Calculated properties

At the HSE06+D3(BJ) level, Mg4TeSeCl4 (C2/m) (remark: doubtful: it includes the strain energy of another functional's geometry) shows a mixing energy relative to Mg2TeCl2 and Mg2SeCl2 in the P-3m1 structure of 14.57 meV/atom.